DFT results

Q: What does PBEsol ΔSCF on HSE06 geometries give for an added S atom (bonded to 1 H at 1.34 Å and 1 Si at 2.12 Å with an angle of 91°; 2.7 Å into the amorphous SiO2 from the interface) at a Si dangling bond (backed by three O) with added SH (charge 0; 3.3 Å into the amorphous SiO2 from the interface) in a stack of SiO2/Si(001) interface (remark: atoms' shifts narrowly missed their lab check; one small model of the interface)?
A: The Si-VBM-referenced S 2p3/2 binding energy Eb with single-line calibration to experiment is 163.46 eV.

Task: estimate the r2SCAN ΔSCF on r2SCAN+rVV10 geometries result for an S atom (in CH3O3S, which has no bond to the surface; bonded to 3 O and C; accepting an H bond from O) of reacted MeSO3H (split into CH3O3S (with no bond to the surface) and H (on O)) on O/TiN(111) (1 ML in bulk-continuation N sites, 1/3 of the O present as OH) (adsorption density 1.08 nm⁻²) (remark: its lab check passed, but had no case like this; an idealized termination; other products may be lower; the hole is probably overscreened in this small cell).
Answer: S 2p3/2 binding energy (referenced to the Fermi level, calibrated to one measured line) 168.54 eV

Task: estimate the r2SCAN ΔSCF on r2SCAN+rVV10 geometries result for an S atom (in COS; bonded to C, and to Si of the surface) of reacted COS (inserted into a surface Si-Si bond) on H/Si(100)-(2×1) (1 ML, one H per dimer atom) (adsorption density 0.85 nm⁻²) (remark: its lab check passed, but had no case like this; other products may be lower).
Answer: S 2p3/2 core ionization energy (relative to the vacuum level of the surface with no adsorbate, calibrated using one experimental peak) 166.78 eV

Q: What does PBEsol ΔSCF on r2SCAN+rVV10 geometries give for an S atom (in a molecule with no bond to the surface; bonded to H and C; accepting 2 H bonds from O) of intact adsorbed BuSH on amorphous SiO2 bearing 4.1 OH groups per square nanometer (adsorption density 0.69 nm⁻²) (remark: its lab check passed, but had no case like this; one small patch, and a learned potential made the glass; the surface is metastable, as it has a lower form)?
A: The S 2p3/2 core ionization energy (relative to the vacuum level of the surface with no adsorbate, calibrated using one experimental peak) is 169.58 eV.

Q: What does r2SCAN ΔSCF on r2SCAN+rVV10 geometries give for an S atom (bonded to H and C, and to 2 Ru of the surface) of intact adsorbed EtSH on clean Ru(0001) surface (adsorption density 0.99 nm⁻²) (remark: its lab check passed, but had no case like this; at best metastable, as a reacted form is lower)?
A: The S 2p3/2 binding energy (referenced to the Fermi level, calibrated to one measured line) is 164.06 eV.

Task: estimate the PBEsol ΔSCF on r2SCAN+rVV10 geometries result for an S atom (bonded to H and C, and to Si of the surface) of intact adsorbed EtSH on beta-Si3N4 (0001) (clean surface) (adsorption density 0.67 nm⁻²) (remark: its lab check passed, but had no case like this; the surface is metastable, as it has a lower form; at best metastable, as a reacted form is lower).
Answer: S 2p3/2 core ionization energy (relative to the vacuum level of the surface with no adsorbate, calibrated using one experimental peak) 170.23 eV

Task: estimate the RPBE ΔSCF on r2SCAN+rVV10 geometries result for an S atom (bonded to 2 H, and to Ir of the surface) of intact adsorbed H2S on bare Ir(111) (coverage 0.98 per nm²) (remark: at best metastable, as a reacted form is lower).
Answer: S 2p3/2 binding energy (referenced to the Fermi level, calibrated to one measured line) 163.92 eV

Task: estimate the r2SCAN ΔSCF on r2SCAN+rVV10 geometries result for an S atom (bonded to H and C, and to 2 Mo of the surface) of intact adsorbed EtSH on Mo(110)-(2×1) with 0.5 ML of O in threefold hollow sites (adsorption density 0.89 nm⁻²) (remark: its lab check passed, but had no case like this; at best metastable, as a reacted form is lower).
Answer: S 2p3/2 binding energy (referenced to the Fermi level, calibrated to one measured line) 163.88 eV